Calculated properties

| compound | symmetry | system | theory | remark | surface energy [J/m²] |
|---|---|---|---|---|---|
| MgBeO2 | Pna21 | (010) surface | r2SCAN meta-GGA | - | 1.30 |
| Ni₂Sc₆Ge | Immm | (101)-oriented surface, no spin | r2SCAN meta-GGA | - | 1.36 |
| Lu₂BaO₄ | Cmcm | (131)-oriented surface | r2SCAN meta-GGA | - | 0.98 |
| InAu₅Cu₂ | I4/mmm | (001)-oriented surface | r2SCAN meta-GGA | - | 0.84 |
| Ga₂GeTe | I4̄2d | (211)-oriented surface | r2SCAN+rVV10 | - | 0.76 |
| iron trialuminide | P4₂/mnm | (110)-oriented surface, no spin | r2SCAN+rVV10 | may be polar | 2.21 |
| Co8PdGe8Te7 | P1 | (001) surface, no spin | r2SCAN meta-GGA | - | 0.64 |
| Fe₂TmB₂ | I4/mmm | (116)-oriented surface | r2SCAN meta-GGA | - | 2.42 |